First-principles data

According to DFT-HSE06, AgMg2InTe4 (silver magnesium indium telluride) (No. 121) has a calculated least direct gap of 2.05 eV and a calculated band gap with spin-orbit coupling of 1.79 eV.
At the r2SCAN+rVV10 level, Sc4Zr3O12 (scandium zirconium oxide) (No. 2) shows a density of 4.84 g/cm³, an energy above competing phases of 18 meV/atom and a cohesive energy of 7.47 eV/atom.
Measurements on Ba3Al2P4 (orthorhombic) find a density of 4.042 g/cm³ (200 K, calculated from X-ray cell). According to r2SCAN+rVV10, Ba3Al2P4 (Pnma) has a density of 4.03 g/cm³, an energy above competing phases of -21 meV/atom and a cohesive energy of 4.34 eV/atom.
At the r2SCAN+rVV10 level, a neutral Hg vacancy in Cu2HgSnTe4 (I-4) (Hg-rich) shows a formation energy of 0.7 eV.
At the DFT-r2SCAN level, the BaZnOSe(10-10) surface (No. 186) shows an ionization energy of 4.8 eV.
At the r2SCAN+rVV10 level, MnTi3Se8 (manganese titanium selenide) (No. 166) shows a volume of 22 Å³ per atom.
According to the study of doping limits (r2SCAN+rVV10, against HSE06's band edges), Al2Se2S (No. 9) has a p-type doping limit above the valence-band top of 0.49 eV and a n-type doping limit below the conduction-band bottom of 0.58 eV.
At the r2SCAN+rVV10 level, the (001) surface of ScTi2N2 (Immm) shows a surface energy of 2.3 J/m².
Measurements on As4Se3S3 (amorphous) find an optical gap of 2.0 eV. According to DFT-HSE06, As4Se3S3 (No. 26) has a calculated band gap of 1.2 eV.
According to DFT-HSE06, CaB5O7F3 (No. 36) has a calculated least direct gap of 8.78 eV.
According to r2SCAN+rVV10, Ti2Sn3O10 (titanium tin oxide) (No. 113) has a density of 5.97 g/cm³, an energy above competing phases of 21 meV/atom and a cohesive energy of 5.75 eV/atom.
At the DFT-r2SCAN level, Y2MoO5 (Pnma) shows a density of 6.49 g/cm³, an energy above competing phases of 111 meV/atom and a cohesive energy of 6.67 eV/atom.